Calculated properties

Crystal  Space group  System  Functional  Remark  Result
CaWO4  I41/a  (101) surface, ending in CaO over O, from the bulk band edges  hybrid DFT (HSE06)  -  electron affinity 1.48 eV
RuGa3 intermetallic  P42/mnm, no. 136  V_Ga^{×} center, 4c position, (x, y, z) = (0, 0.5, 0), gallium-rich environment  DFT (r2SCAN)  -  unrelaxed formation energy 2.94 eV; change of net moment 1 μB
hafnon (HfSiO4)  -  N_O-Si_Hf associate  hybrid DFT (HSE06)  N_O–Si_Hf(+5) may not be converged  net spin moment (charge +5) 0 μB
cesium rubidium indium phosphide Cs2RbInP2  Ibam, no. 72  V_Cs center  r²SCAN+rVV10 with HSE06 band edges  further charges may be stable  transition level above valence band (0/-1) 0.35 eV; transition level below conduction band (0/-1) 1.21 eV
barium lanthanum silver sulfide Ba2LaAg5S6  C2/m, no. 12  Ba_La center, at the chemical potential limit most favorable to the defect  r²SCAN with HSE06 band edges  -  formation energy with Fermi level in mid gap -0.04 eV
lithium scandium sulfide LiScS2  R-3m, no. 166  (10-11) facet, terminated by half a layer of Li over S  DFT (r2SCAN)  -  outer atoms move out from slab middle (Li) -0.46 Å
niobium phosphide Nb7P4  C2/m, no. 12  (31-3) facet, terminated by NbP over P  DFT (r2SCAN)  -  surface energy 1.97 J/m²
magnesium niobium oxide Mg2Nb2O7  C2/m, no. 12  (021) facet, terminated by O over O, from the bulk band edges  DFT (r2SCAN)  -  ionization energy 8.64 eV
orthorhombic CaHfO3  Pnma  (010) surface, ending in CaO over O, from the bulk band edges  DFT (r2SCAN)  -  ionization energy 4.91 eV
ordered ZnSe0.2S0.8(001)  I-4m2, no. 119  terminated by half a layer of Zn over S, Zn, S, Zn, S, Zn and Se, from the bulk band edges  DFT (r2SCAN)  -  ionization energy 5.71 eV
molybdenum oxide Mo9O26  P2/c, no. 13  (100) facet, terminated by MoO2 over O  DFT (r2SCAN)  -  work function 5.01 eV
C6H4AgN5(122)  P-1, no. 2  terminated by AgCN5H3 over C5H, from the bulk band edges  hybrid DFT (HSE06)  -  ionization energy 6.60 eV